First-principles data

Task: estimate the HSE06 result for MoZr2Si6(001) (C222) (d_slab = 6.7 Å).
Answer: calculated electronic band gap 0.0 eV

Task: estimate the HSE06 result for a (0001) slab of cadmium oxide (CdO) (P63/mmc) (d_slab = 7.1 Å).
Answer: calculated electronic band gap 1.7 eV
Experimentally, bulk CdO (rocksalt, Fm-3m) has a band gap of 0.84 eV (300 K, indirect).

Q: What does HSE06 give for Al2Ta3W3 (Pmm2)?
A: The calculated electronic band gap is 0.0 eV.

Task: estimate the r2SCAN result for the (100) surface of AuAg2In (I-4m2) (8.3 Å film).
Answer: calculated electronic band gap 0.0 eV

Task: estimate the r2SCAN result for InLaCa2S4 (P2/m) (remark: doubtful: the gap is so narrow that the bands may be crossed or inverted).
Answer: calculated electronic band gap 0.1 eV

Q: What does HSE06 give for ordered Mg0.5Hg0.25Zn0.25Se(100) (I-42m) (d_slab = 8.9 Å)?
A: The calculated electronic band gap is 1.8 eV.

Task: estimate the HSE06 result for a (001) slab of dicobalt germanide (Co2Ge) (P4/nmm) (d_slab = 5.8 Å).
Answer: calculated electronic band gap 0.0 eV
When bulk Co2Ge (hexagonal, P63/mmc) is measured, the band gap is 0 eV (metallic, no gap).

Task: estimate the HISS result for Ti12Zr6O(0001) (R-3m) (d_slab = 9.6 Å).
Answer: calculated electronic band gap 0.0 eV

Q: What does LDA give for Ag5Pt(10-10) (P-62m) (d_slab = 12.8 Å)?
A: The calculated electronic band gap is 0.0 eV.

Q: What does r2SCAN give for Al2CuTi3(001) (P2/m) (d_slab = 13.7 Å)?
A: The calculated electronic band gap is 0.0 eV.

Task: estimate the HSE12s result for Hf2TaNbO8 (Cmm2).
Answer: calculated electronic band gap 0.0 eV

Q: What does PBE0 give for Au4K2AsPSe8 (P222)?
A: The calculated electronic band gap is 2.0 eV.

Q: What does HSE06 give for the (100) surface of Zr2AuGe2 (P4/mbm) (3.4 Å film)?
A: The calculated electronic band gap is 0.0 eV.

Q: What does LDA give for PbCs2F2Cl2(100) (I4/mmm) (d_slab = 7.3 Å)?
A: The calculated electronic band gap is 3.4 eV.

Q: What does HSE06 give for a (10-10)-oriented film of PtCo (around 9 angstroms thick, outermost platinum swapped out for aluminum)?
A: The calculated electronic band gap is 0.0 eV.

Q: What does LDA give for hcp Ba (P63/mmc)?
A: The calculated electronic band gap is 0.0 eV.
As measured, Ba (phase not stated) has a band gap of 0 eV (metallic, no gap).

Q: What does rVV10 give for a two-dimensional structure of ordered GaSe0.5S0.5 (Pmn21) (number of layers: 1)?
A: The calculated electronic band gap is 1.9 eV.

Q: What does MGGAC give for a sheet of Li2TeI6 (R-3) (1 layer)?
A: The calculated electronic band gap is 2.7 eV.

Task: estimate the TM result for a two-dimensional structure of ordered In0.5Ga0.5S0.5Te0.5 (R3m) (3-layer-thick film).
Answer: calculated electronic band gap 0.6 eV

Task: estimate the BLYP result for Au4Pd3Sc2(100) (C2/m) (d_slab = 8.6 Å).
Answer: calculated electronic band gap 0.0 eV

Task: estimate the N12-SX result for CuYSe2(11-20) (P3m1) (d_slab = 4.0 Å).
Answer: calculated electronic band gap 2.9 eV

Task: estimate the HSE06 result for ZrNi2Si (P63/mmc).
Answer: calculated electronic band gap 0.0 eV

Task: estimate the r2SCAN result for the (110) surface of SrCa4Mg (P4/mmm) (8.5 Å film).
Answer: calculated electronic band gap 0.0 eV

Q: What does HSE06 give for RbBr2Cl (Cm)?
A: The calculated electronic band gap is 3.4 eV.

Q: What does LDA give for Sn4NiCo (R-3m)?
A: The calculated electronic band gap is 0.0 eV.

Task: estimate the HSE12s result for Ni3PdFe(100) (P-1) (d_slab = 8.2 Å).
Answer: calculated electronic band gap 0.0 eV

Task: estimate the HSEsol result for PtTiS4 (I41md).
Answer: calculated electronic band gap 0.0 eV

Q: What does HSE06 give for IrSc2Mg(110) (Fm-3m) (d_slab = 4.7 Å)?
A: The calculated electronic band gap is 0.0 eV.

Q: What does HSE06 give for IrTiO4(010) (Pmn21) (d_slab = 9.1 Å)?
A: The calculated electronic band gap is 0.0 eV.

Q: What does r²SCAN-L give for ZnSc2 (Pnma)?
A: The calculated electronic band gap is 0.0 eV.

Q: What does HISS give for the (001) surface of Pt3Sn2 (Pnma) (8.8 Å film)?
A: The calculated electronic band gap is 0.0 eV.

Q: What does HSE06 give for Y2Fe2In (P2/m)?
A: The calculated electronic band gap is 0.0 eV.